Simulation summary

DFT (r2SCAN) predicts that wurtzite beryllia (space group #186) (+2% uniaxial strain along [1-100], other dimensions held) has a lowest optical phonon frequency at Γ (imaginary shown as negative) of 338.9 1/cm, a mean electronic dielectric constant ε$_∞$ of 2.952 and a direction-averaged n(0) of 1.718. In experiments on unstrained BeO (P63mc), the electronic permittivity is 2.95 (square of refractive index). In experiments on unstrained BeO (bromellite (wurtzite type), P63mc), the refractive index is 1.719 (at 589 nm).